First-principles data

SrLi₄P₂ in R3̄m, No. 166 was studied in DFT (PBE), where its ΔEf equals -0.86 eV/atom.

Within DFT (PBE), Pb2NbZrO6 in P4/mmm is found to have a density of electronic states g(E) within roughly 0.2 eV on either side of the Fermi level of 0.375 states/eV per atom.

PtSr₂SeO₆ in I4/m, No. 87 (on the lattice of Sr2PtTeO6) was studied in RPBE (remark: doubtful: the gap is so narrow that the bands may be crossed or inverted), where its calculated VBM–CBM gap equals 0.06 eV.

Ca₃Zn₆As₃BiP₂ in P31m, No. 157 (+1.6% uniaxial strain along [11-20]) was studied in DFT (PBE), where its volume equals 22.0 Å3/atom.

MnSn₂ (manganese distannide) in I4/mcm, No. 140 (-2.25% biaxial strain in the (100) plane) was studied in DFT (PBE), where its density of electronic states g(E) within roughly 0.2 eV on either side of the Fermi level equals 0.541 states/eV per atom, its spin polarisation of the electronic states near the Fermi level equals -33.54 % and its maximum site-projected spin moment equals 2.039 μ_B. When unstrained MnSn2 (CuAl2 (C16) type, I4/mcm) is measured, the ordered moment is 2.36 μB (for Mn, 77 K, neutron diffraction).

Within DFT (r2SCAN), ordered Sn₀.₅Ge₀.₅Te in Pmn2₁, No. 31 (remark: doubtful: it includes the strain energy of another functional's geometry) is found to have a ΔEf of -0.11 eV/atom.

ordered GaTe₀.₂₅Se₀.₅S₀.₂₅ in P3m1, No. 156 was studied in r2SCAN+D3(BJ), where its calculated VBM–CBM gap equals 0.80 eV.

Within DFT (PBEsol), Al₅V₂ in P4/mbm, No. 127 (+1% uniaxial strain along [100]) is found to have a calculated VBM–CBM gap of 0.00 eV.

L12 FePt₃ was studied in PW91 (remark: without LO-TO splitting), where its maximum zone-center phonon frequency (no LO-TO splitting) equals 173 1/cm.

Within PET-OMat-S (machine-learned potential), MgSnO3 in R32 (+2.4% uniaxial strain along [11-20]) is found to have an E_strained − E_unstrained of 4.084 meV atom⁻¹ and a uniaxial stress (tension positive) of 4.694 GPa.

HfTiCo3GeSi3 in Pm was studied in WC, where its density of electronic states g(E) within roughly 0.2 eV on either side of the Fermi level equals 0.689 states/eV per atom.

Within DFT (PBE), Pd₂FeMn in Pmmm, No. 47 (on the lattice of MnFeNi2) is found to have an average Fermi velocity of 3.040 10⁵ m/s, a spin polarisation of the electronic states near the Fermi level of -18.57 % and a maximum site-projected spin moment of 3.255 μ_B.

ordered Sr₅Ge₁.₅Si₁.₅ in F222, No. 22 (+3% biaxial strain in the (100) plane, other dimensions held) was studied in DFT (PBEsol), where its average nearest-neighbor distance equals 3.119 angstrom, its shortest Sr–X distance (X in the first shell) equals 3.254 angstrom and its first-shell Sr bond distance (max.) equals 3.522 angstrom.

Within DFT (PBE), Cs₄HFBr₂ in Cmmm, No. 65 (-2.4% biaxial strain in the (010) plane) is found to have a first-shell Cs bond distance (max.) of 3.048 angstrom and a strain along the (010) plane normal of 2.073 %.

MoVN₂ in R3̄m, No. 166 was studied in MACE-MPA-0 (machine-learned potential), where its volume equals 9.4 Å3/atom.

A 2D slab of GaTe (gallium monotelluride) (+1.6% biaxial strain in its plane) was studied in PET-OMat-S+D3(BJ) (machine-learned potential), where its wavenumber of the lowest-lying optical phonon at the Brillouin zone centre (negative if imaginary) equals 40.70 1/cm.